{"compound": "PtTe5", "space_group": "P2/m", "method": "r2SCAN meta-GGA", "formation energy [eV/atom]": -0.2}
{"compound": "ullmannite-type IrSbSe(001) slab", "system": "slab thickness = 9.3 Å", "method": "HSE06 hybrid DFT", "E_vac − E_CBM [eV]": 4.5}
{"compound": "BaMg6Zn4", "space_group": "P-6m2", "system": "neutral Mg vacancy (11-fold site), 33-atom cell", "method": "r2SCAN meta-GGA", "average outward displacement of the defect's nearest neighbors [Å]": -0.024, "largest displacement of a host atom [Å]": 0.229}
{"compound": "Ga4Ca3Si2(001) slab", "space_group": "C2/m, no. 12", "system": "slab thickness = 16.5 Å", "method": "HSE06 hybrid DFT", "electronic DOS in a window of about ±0.2 eV centered on the Fermi energy [states/eV per atom]": 0.192}
{"compound": "Ga2IrO6", "system": "(010)-oriented film, thickness t ≈ 10 Å (ordered-cell indices), Se substitution at the outermost O sites", "method": "HSE06 hybrid DFT", "electronic DOS in a window of about ±0.2 eV centered on the Fermi energy [states/eV per atom]": 0.158, "spin polarization near EF [%]": -44.86, "largest single-site spin moment (m_max) [μ_B]": 0.528}
{"compound": "NiCo4(001) slab", "space_group": "Immm, no. 71", "system": "slab thickness = 12.2 Å", "method": "r2SCAN meta-GGA", "magnetic moment per atom [μB per atom]": 1.6}
{"compound": "MnCu2GeSe4", "space_group": "I-42m, no. 121", "system": "neutral Se-on-Ge antisite defect, supercell size: 32 atoms", "method": "r2SCAN meta-GGA", "electronic DOS in a window of about ±0.4 eV centered on the Fermi energy [states/eV per atom]": 0.132, "spin polarization near EF [%]": 6.95, "net spin magnetisation per cell [μ_B]": 19.99, "largest single-site spin moment (m_max) [μ_B]": 4.380}
{"compound": "Cs2TeCl4I2", "space_group": "I4/mmm, no. 139", "method": "r2SCAN meta-GGA", "average volume per atom [Å³ per atom]": 38}
{"compound": "ZrYSe3(010) slab", "space_group": "P21/m, no. 11", "system": "slab thickness = 3.8 Å", "method": "r2SCAN+SOC", "computed minimum direct energy gap [eV]": 0.390}
{"compound": "Fe3Al", "space_group": "Fm-3m", "system": "Ag substituting for Al, 12.5% Ag", "method": "mBEEF", "electronic DOS in a window of about ±0.4 eV centered on the Fermi energy [states/eV per atom]": 0.786, "spin polarization near EF [%]": -55.70, "net spin magnetisation per cell [μ_B]": 59.83, "largest single-site spin moment (m_max) [μ_B]": 2.626}
{"compound": "Zr3Co2Ge4", "space_group": "C2/m, no. 12", "method": "r2SCAN meta-GGA", "average bond length from Zr to its 6 closest atoms [Å]": 2.819}
{"compound": "Hg7ZnSe2Te4S2", "space_group": "P1, no. 1", "method": "SevenNet-l3i5+D3(BJ) (machine-learned potential)", "average volume per atom [Å³ per atom]": 29}